{"formula": "Pd9VSc2", "sg": "P4/mmm, #123", "xc": "r2SCAN with spin–orbit coupling", "local orbital moment on V for spin quantisation along the c axis [μB]": 0.007, "orbital moment of V for a-axis magnetisation [μB]": 0.014}